First-principles data

Q: What does DFT-r2SCAN give for NdNi2Sb2 (space group P4/nmm)?
A: The electronic DOS in a window of about ±0.2 eV centered on the Fermi energy is 1.397 states/eV per atom, the DOS spin polarization near E_F is 66.39 % and the maximum spin magnetic moment on a single atom is 2.998 μ_B.

Q: What does DFT-r2SCAN give for Co5Ni2 (space group C2/m)?
A: The electronic DOS in a window of about ±0.2 eV centered on the Fermi energy is 0.824 states/eV per atom, the DOS spin polarization near E_F is -66.57 % and the maximum spin magnetic moment on a single atom is 1.956 μ_B.

Q: What does DFT-PBEsol give for a Mo2Ru3Ni(11-20) slab (space group P-6m2) (8.2 Å film)?
A: The electronic DOS in a window of about ±0.2 eV centered on the Fermi energy is 1.162 states/eV per atom, the DOS spin polarization near E_F is -6.95 % and the maximum spin magnetic moment on a single atom is 0.319 μ_B.

Task: estimate the BEEF-vdW result for a Ru2Ni2Cu(110) slab (space group I4/mmm) (7.4 Å film).
Answer: electronic DOS in a window of about ±0.2 eV centered on the Fermi energy 1.196 states/eV per atom

Task: estimate the DFT-PBEsol result for a FeCo4Al3(110) slab (space group P4/mmm) (4.0 Å film).
Answer: electronic DOS in a window of about ±0.2 eV centered on the Fermi energy 1.265 states/eV per atom, DOS spin polarization near E_F -59.68 % and maximum spin magnetic moment on a single atom 2.717 μ_B

Q: What does DFT-HSE06 give for a CaZnGe(10-10) slab (space group P-62m) (11.9 Å film)?
A: The electronic DOS in a window of about ±0.2 eV centered on the Fermi energy is 0.156 states/eV per atom.

Task: estimate the DFT-HSE06 result for BaCo2Ga5 (space group Immm).
Answer: electronic DOS in a window of about ±0.2 eV centered on the Fermi energy 0.389 states/eV per atom

Task: estimate the BEEF-vdW result for a (101) film of BaCo2N2 (about 8 Å thick (on the ordered crystal's own axes)).
Answer: electronic DOS in a window of about ±0.2 eV centered on the Fermi energy 0.503 states/eV per atom

Q: What does rev-vdW-DF2 give for the (010) surface of TaPd2 (space group Immm) (9.6 Å film)?
A: The electronic DOS in a window of about ±0.2 eV centered on the Fermi energy is 0.798 states/eV per atom.

Task: estimate the r2SCAN+rVV10 result for a ScAlGe(100) slab (space group Cmcm) (9.8 Å film).
Answer: electronic DOS in a window of about ±0.2 eV centered on the Fermi energy 0.459 states/eV per atom

Q: What does DFT-HSE06 give for a NbMo2Pt(110) slab (space group Ama2) (4.1 Å film) (remark: doubtful)?
A: The electronic DOS in a window of about ±0.2 eV centered on the Fermi energy is 0.749 states/eV per atom.

Task: estimate the DFT-r2SCAN result for an In5Te2Se2S(11-20) slab (space group R3m) (6.2 Å film).
Answer: electronic DOS in a window of about ±0.2 eV centered on the Fermi energy 0.259 states/eV per atom

Task: estimate the r2SCAN+rVV10 result for a Ba2NiCu(11-20) slab (space group R3m) (6.4 Å film).
Answer: electronic DOS in a window of about ±0.2 eV centered on the Fermi energy 0.564 states/eV per atom

Q: What does DFT-PBEsol give for a theta-CuGa2(001) slab (11.5 Å film)?
A: The electronic DOS in a window of about ±0.2 eV centered on the Fermi energy is 0.390 states/eV per atom.

Q: What does rev-vdW-DF2 give for NbW3Mo2 (space group P4/mmm)?
A: The electronic DOS in a window of about ±0.2 eV centered on the Fermi energy is 0.484 states/eV per atom.

Task: estimate the DFT-PBEsol result for the (100) surface of VPd5Au2 (space group I4/mmm) (9.8 Å film).
Answer: electronic DOS in a window of about ±0.2 eV centered on the Fermi energy 0.847 states/eV per atom, DOS spin polarization near E_F 34.00 % and maximum spin magnetic moment on a single atom 1.161 μ_B